Simulation summary

4H-CSi, (Be_Si + Ge_Si) complex, 4H polytype, charge -1, spin 1/2, on the hexagonal site of Si and the hexagonal site of Si, about C1 symmetry, nucleus: C with 3 Si at 1.85 to 1.86 Å, with the most spin
functional: r²SCAN on HSE06 geometries
remark: in a test radical the isotropic part was over 25% off the all-electron value
A_iso(¹³C): 107 MHz
dipolar part of the ¹³C hyperfine interaction, (A∥ − A_iso)/2: 50.0 MHz

C (space group Fd-3m), (Be_C + N_C) complex, charge +1, spin 1, about C3v symmetry, nucleus: C with 4 C at 1.54 Å, 3.8 Å from the atom with the most spin, mean of 6 alike
functional: DD-PBE0 on HSE06 geometries
A_iso(¹³C): 0.96 MHz
dipolar part of the ¹³C hyperfine interaction, (A∥ − A_iso)/2: 0.82 MHz
spin density integrated over the atom's Voronoi cell: 0.010 electrons

hexagonal BN, (Be_B + C_B) complex, at the measured lattice, charge -1, spin 1/2, about Cs symmetry, nucleus: C with 3 N at 1.36 to 1.42 Å, part of the defect and with the most spin
functional: PBEsol on HSE06 geometries
A_iso(¹³C): 38.6 MHz
dipolar part of the ¹³C hyperfine interaction, (A∥ − A_iso)/2: 50.2 MHz
spin density integrated over the atom's Voronoi cell: 0.401 electrons

alpha-Al2O3 (space group R-3c), (C_O + Zr_Al) complex, charge 0, spin 1/2, about C1 symmetry, nucleus: C with 3 Al at 1.92 to 2.01 Å and 1 Zr at 2.04 Å, part of the defect and with the most spin
functional: r²SCAN on HSE06 geometries
remark: in a test radical the isotropic part was over 25% off the all-electron value
A_iso(¹³C): 104 MHz
dipolar part of the ¹³C hyperfine interaction, (A∥ − A_iso)/2: 66.4 MHz

α-Ge, (C_Ge + N_Ge) complex, at the measured lattice, charge 0, spin 1/2, about C3v symmetry, nucleus: C with 3 Ge at 1.99 Å, part of the defect and with the most spin
functional: r²SCAN on HSE06 geometries
remark: in a test radical the isotropic part was over 25% off the all-electron value
A_iso(¹³C): 152 MHz
dipolar part of the ¹³C hyperfine interaction, (A∥ − A_iso)/2: 55.5 MHz

w-AlN, (C_N + Li_Al) complex, charge 0, spin 1/2, about Cs symmetry, nucleus: C with 1 N at 1.55 Å and 4 Al at 1.90 to 2.27 Å, part of the defect and with the most spin
functional: DD-PBE0 on HSE06 geometries
remark: this charge is never the stable one
A_iso(¹³C): 47.6 MHz
dipolar part of the ¹³C hyperfine interaction, (A∥ − A_iso)/2: 55.1 MHz
spin density integrated over the atom's Voronoi cell: 0.587 electrons